When a free-standing HfO2 slab (parent phase: polar orthorhombic Pca21, orientation: (111), cation layers: 3) (polar axis [001], H2O-covered surfaces (4 H2O/45 Å² each)) is calculated with HSE06 on r²SCAN+rVV10 geometries (remark: the same calculation in r2SCAN+rVV10 missed its lab check; includes the effect of the field from its faces' net charge), the average adsorption energy E_ads per H2O molecule, referenced to the clean slab (negative if favourable) is -1.009 eV.
We ran r²SCAN + Boltzmann transport with a constant relaxation time on CsCu4S3 [P4/mmm, #123] (after r2SCAN structural relaxation) (remark: this method missed its lab check on Hall coefficients for a constant mean free path; so anisotropic that a polycrystal's value can lie far from the mean) and found that its ordinary R_H at 295 K (H ∥ a, low-field limit, negative if electron-like) is 5.00 ×10⁻¹⁰ m³/C, its 295 K low-field ordinary Hall coefficient (B along c, electrons negative, holes positive) is 6.22 ×10⁻¹⁰ m³/C and its ordinary R_H at 295 K (low-field limit, directional average, negative if electron-like) is 5.41 ×10⁻¹⁰ m³/C.
When the aqueous half-reaction [Co(C2H8N2)(H2O)4]³⁺ + e⁻ ⇌ [Co(C2H8N2)(H2O)4]²⁺ (ligand, in any protonation state: ethylenediamine) is calculated with PBE0-D3(BJ)/SMD//B3LYP-D4 with no outer waters and a literature proton hydration energy (remark: the same calculation in ωB97M-V/SMD missed its lab check; the method's mean absolute error on like measurements is 0.38 V), the standard reduction potential on the SHE scale is 1.90 V.
When Sb on Ga's site in wurtzite GaN [P63mc] (in its lowest form at each charge) is calculated with r²SCAN (remark: not checked against measurements), the Ω_rel for q = +2 with E_F at the valence-band maximum is 8.2 Å³, the relaxation volume in charge state +2 with the Fermi level at the conduction band minimum is 19.6 Å³, the ∂E^f/∂ε_biax, (001) plane, tensile ε > 0, q = +2, E_F = VBM is -220 meV/% and the strain coefficient of the formation energy for uniaxial stress along [100], tension positive, charge state q = +2, E_F = VBM is -74 meV/%.
We ran r²SCAN on a single Mo atom inserted into an amorphous SiCN:H network with 39 at.% H (in the +2 charge state, mean over the most stable site of each cell) (remark: this method missed its lab check; the glass is a bond-switching model) and found that its distance from Mo to its nearest neighbor is 1.85 Å.
We ran CCSD(T)//PBE0-D3(BJ) on the gas-phase reaction SbF3 + NH3 → SbF2(NH2) + HF (remark: not checked against measurements) and found that its ΔH_rxn at 298 K is 52.8 kJ/mol.
When the intermediate in the aqueous cleavage of the Si-O bond of Si(OH)-O at a bridgehead of the cage Si(OSiH2O)3SiH (a cluster model of SiO2) by HF (3 further explicit waters, etchant at 1 mol/L, associative path; at this point: adduct) is calculated with ωB97M-V/SMD//B3LYP-D4, the Wiberg bond index of the Si–O bond to the leaving group is 0.65, the partial charge on the central Si from IAO population analysis is 1.91 e, the IAO charge q(O) of the leaving atom is -1.01 e and the WBI of the newly formed Si–F bond is 0.50.
We ran transition-state theory on optB88-vdW//r²SCAN+rVV10 (no better than guessing on published processes) on the initial uptake of HfCl4 after the inhibitor butyl(dimethylamino)dimethylsilane (100 Pa; a full layer wherever it stays) on clean copper (111) versus OH-terminated amorphous SiO2 (4.1 OH/nm²) (gas-phase precursor at a pressure of 10 Pa) (remark: r2SCAN+rVV10 missed its lab check on sticking probabilities; first steps on ideal surfaces, not a film's selectivity; one patch of a glass that a learned potential made; the limits are for a further step that takes 1 s or no time; the slab has a lower form; this approach missed its lab check on selectivity; uptake on Cu(111) is rough; uptake on SiO2 may be too high) and found that its log10 uptake-rate ratio, Cu(111) over SiO2, at 150 °C (lower bound) is -4.7, its log10 uptake-rate ratio, Cu(111) over SiO2, at 250 °C (lower bound) is -6.1, its log10 uptake-rate ratio, Cu(111) over SiO2, at 350 °C (lower bound) is -7.0, its upper estimate of log10 of the uptake rate on Cu(111) relative to SiO2 at 150 °C is 3.3, its upper estimate of log10 of the uptake rate on Cu(111) relative to SiO2 at 250 °C is 3.5 and its upper estimate of log10 of the uptake rate on Cu(111) relative to SiO2 at 350 °C is 3.6.
When Cu substituting for Al at the (101)[010] symmetric tilt grain boundary in θ-CuAl2 (1.08 solute atoms per nm²) is calculated with r²SCAN (remark: not checked against measurements; a lower structure of the clean boundary exists), the E_seg (best site, relative to the matching site in bulk CuAl2, negative if bound) is -0.54 eV.
We ran scalar-relativistic Hartree-Fock on a two-atom system of uncharged Ag and I in free space (lowest-lying state found, unrestricted orbitals) (remark: unlike r2SCAN's) and found that its number of excess majority-spin electrons at a distance of 0.4 Å is 2, its number of excess majority-spin electrons at a distance of 0.6 Å is 4, its number of excess majority-spin electrons at a distance of 0.7 Å is 2 and its number of excess majority-spin electrons at a distance of 0.9 Å is 2.
When an N atom (bonded to H and 2 C, and to Zn of the surface; donating an H bond to O) of intact adsorbed HNMe2 on bare amorphous InGaZnO4 (coverage 0.86 per nm²) is calculated with HSE06 ΔSCF on r²SCAN+rVV10 geometries (remark: not checked against measurements; one small patch, and a learned potential made the glass), the core-level N 1s binding-energy shift (relative to N bonded to H and 2 C in gaseous HNMe2) is 1.35 eV.
When a free-standing Hf0.5Zr0.5O2 slab (parent phase: polar orthorhombic Pca21, orientation: (111), cation layers: 5) (polar axis along c, alternating Hf/Zr layers, 1 F⁻ added to the positive face and 1 F substituted for O on the negative face per 1×2 cell (91 Å²)) is calculated with r²SCAN+rVV10 (remark: the same calculation in HSE06 missed its lab check; the k-mesh can miss a band edge), the IE from the bulk valence band edge (P⁺ face) is 7.17 eV and the E_vac − E_VBM(bulk) at the negative polar surface is 7.74 eV.
When the gas-phase abstraction Cu(iPr-amd) + Cl → Cu(CH3CH(CH2)NC(CH3)NCH(CH3)CH3) + HCl (iPr-amd: N,N'-diisopropylacetamidinate) is calculated with PBE0-D3(BJ)//ωB97X-D3(BJ) (remark: the same calculation in ωB97M-V missed its lab check on transition metals' reaction enthalpies), the Δ_rH(298 K) is -47.8 kJ/mol.
We ran rev-vdW-DF2 on Al(CH3)Br* on Mo(111) (remark: this method missed its lab check) and found that its formation energy (reference phases: Al(s), HBr(g), CH4(g), H2(g)) is -3.18 eV.
When a C atom (in C2H5Zn; bonded to 2 H, C and Zn) of the adsorbed product of the step ZnEt2 → ZnEt* + Et* on bare Rh(111) (coverage 1.01 per nm²) is calculated with RPBE ΔSCF on r²SCAN+rVV10 geometries (remark: not checked against measurements; the product may have lower forms), the core-level C 1s binding-energy shift (relative to C bonded to 2 H, C and Zn in gaseous ZnEt2, after adding the adsorbate-free surface's work function) is -1.47 eV.
We ran r²SCAN+rVV10 on a short-circuited CoSi2(001)/Hf0.5Zr0.5O2(001)/CoSi2(001) capacitor with a ferroelectric Pca2_1 film and Co-terminated electrodes (8 cation planes thick, ordered alloy, fluorite-type CoSi2 strained to fit the film, abrupt single-domain model, polarization counted from cubic fluorite, planes counted from the interface that the polarization points away from) (remark: not checked against measurements; the electrode is strained by up to 5.1%) and found that its layer-resolved density of states at E_F for cation layer 1 is 0.029 per eV per cation, its layer-resolved density of states at E_F for cation layer 2 is 0.0020 per eV per cation, its layer-resolved density of states at E_F for cation layer 3 is 0.00019 per eV per cation, its layer-resolved density of states at E_F for cation layer 4 is 1.5e-05 per eV per cation, its layer-resolved density of states at E_F for cation layer 5 is 1.6e-05 per eV per cation and its layer-resolved density of states at E_F for cation layer 6 is 0.00024 per eV per cation.
When an O atom (in MoO2; bonded to Mo) of the adsorbed product of the step MoO2Cl* → MoO2* + Cl* (earlier: MoO2Cl2 dissociates at its bond to Cl) on clean Co(0001) (θ = 1.19 nm⁻²) is calculated with PBEsol ΔSCF on r²SCAN+rVV10 geometries (remark: its lab check passed, but had no case like this; the product may have lower forms), the O 1s core-electron binding energy (CEBE) from E_F on a scale anchored to one measured line is 529.57 eV.
We ran ωB97X-D3(BJ) on gaseous RuHF (name: fluorohydridoruthenium) (remark: a ground state's spin is unsure) and found that its harmonic normal-mode frequency no. 1 of 3 counted from the lowest is 270 1/cm, its harmonic normal-mode frequency no. 2 of 3 counted from the lowest is 607 1/cm and its harmonic normal-mode frequency no. 3 of 3 counted from the lowest is 1869 1/cm.
When an N atom (in C4H13N2Si; bonded to 2 C and Si, and to Al of the surface) of reacted SiH(NMe2)3 (split into C4H13N2Si (on Al and N) and C2H6N (on Al)) on clean AlN(10-10) surface (θ = 1.08 nm⁻²) is calculated with r²SCAN on r²SCAN+rVV10 geometries (remark: other products may be lower), the initial-state Bader charge of N (no core hole) is -1.53 e, the Bader charge of N with the core hole (hole charge included) is -1.35 e and the adsorbate Bader electron gain in the core-hole state (overstates charge transfer) is 0.17.
When the band of the symmetric Mo-Cl stretch of Cl bonded to Mo (one mode per cell) at the reacting site before the step N-MoCl4* + NH3 → N-MoCl3(NH2)* + HCl (earlier: MoCl5 binds at N-H and loses Cl as HCl; one surface proton had also moved) on β-Si3N4(0001) surface terminated with 6.0 NH2 and 6.0 NH per nm² (simulation cell of 1.5 nm²) is calculated with rev-vdW-DF2 (remark: such values missed their lab check in r2SCAN+rVV10; less sure, as it couples to atoms that were held), the ν̃_harm is 340 1/cm.
We ran ωB97M-V//ωB97X-D3(BJ) on the gas-phase dissociation MoCp2(OMe)⁻ → MoCp(OMe) + Cp⁻ (remark: not checked against measurements) and found that its E_diss at 0 K is 2.23 eV.
We ran GGA-PBEsol on substitutional Pd in gold (Au) (remark: this method missed its lab check) and found that its elastic dipole P, with P_ij = P δ_ij (positive for expansion of the host) is -3.0 eV.
We ran rev-vdW-DF2 on r²SCAN+rVV10 geometries on the reaction Si-Si + H2 → Si-H + H-Si of one molecule with one Si-Si bond in amorphous hydrogenated silicon with 10 at.% hydrogen content (simulated as H12Si108) (attack on Si bonded to 4 Si at one representative 2.33 Å bond, displacing Si bonded to 4 Si at 89°, 111° and 134° to the breaking bond) (remark: barely checked against measurements; a learned potential made the glass; other bonds change too; probably about 0.2 eV too low, to judge by coupled cluster on molecules) and found that its energy barrier relative to the most stable pre-reaction complex at the bond is 1.84 eV.
When the removal of one surface atom as SiF4(g) on (100)-(2×1) Si0.5Ge0.5 with a single H on each dimer atom, after trading 6.5 H per nm² for F (cell area 1.23 nm²) is calculated with HSE06//r²SCAN+rVV10 (remark: not checked against measurements; a rebuilt layer, which a real surface needn't reach; an upper bound; one random arrangement of the alloy), the lowest removal energy found among the sites, with any ligands supplied by the surface is 1.44 eV.